Calculated properties

When scheelite-type SrMoO4 (I41/a) is calculated with G0W0@r2SCAN (with r2SCAN's spin-orbit coupling added), the calculated least direct gap by G0W0 with spin-orbit coupling is 6.23 eV and the calculated excess of the least direct gap over the band gap by G0W0 with spin-orbit coupling is 0.00 eV.
We ran r2SCAN+U on BiNiO3 (P-1) and found that its free path beyond which half of the heat is carried at 300 K by the Boltzmann equation in r2SCAN+U is 42.9 nm, its share of the heat-carrying phonons' scattering that is by four-phonon collisions at 300 K by the Boltzmann equation in r2SCAN+U is 5.8 % and its share of the lattice thermal conductivity in r2SCAN+U at 300 K that is left in grains of 50 nm is 59.5 %.
We ran DFT-r2SCAN on Hf3Ti7Ga3Sb3 (P-62m) and found that its energy of formation is -0.56 eV per atom.
When Y2Tc3Os (P63/mmc) is calculated with DFT-r2SCAN, the calculated band gap is 0.00 eV.
When Sr4CaGe3 (I4/mcm) is calculated with DFT-r2SCAN, the root-mean-square Fermi velocity is 2.04 10⁵ m/s, the plasma frequency along a is 0.46 eV, the plasma frequency along b is 0.46 eV and the plasma frequency along c is 0.46 eV.
We ran r2SCAN+rVV10 on ScNb2O6 (P42/mnm) and found that its volume is 11.8 Å³ per atom.
When CaPtO3 (Cmcm) is calculated with r2SCAN+rVV10, the calculated band gap is 1.67 eV.
We ran DFT-HSE06 on SbSe2 (C2/m) and found that its calculated least direct gap is 1.46 eV.
When CuPdS2 (Pmna) is calculated with DFT-HSE06, the calculated band gap is 0.00 eV.
When In4SnSe8 (R3m) is calculated with DFT-HSE06, the calculated band gap is 0.45 eV.
We ran DFT-HSE06 on MgMnTe2 (P-4m2) (remark: without scattering by spins) and found that its lattice thermal conductivity along a at 300 K by the Boltzmann equation in HSE06 is 11.80 W/(m K), its lattice thermal conductivity along b at 300 K by the Boltzmann equation in HSE06 is 11.80 W/(m K), its lattice thermal conductivity along c at 300 K by the Boltzmann equation in HSE06 is 12.80 W/(m K), its mean lattice thermal conductivity with one isotope of each element at 300 K by the Boltzmann equation in HSE06 is 12.49 W/(m K) and its lattice thermal conductivity in its best direction at 300 K by the Boltzmann equation in HSE06 is 12.80 W/(m K).
When PrPdSn (P-62m) is calculated with anisotropic Eliashberg theory in r2SCAN, the superconducting temperature by anisotropic Eliashberg theory in r2SCAN is 0.0 K.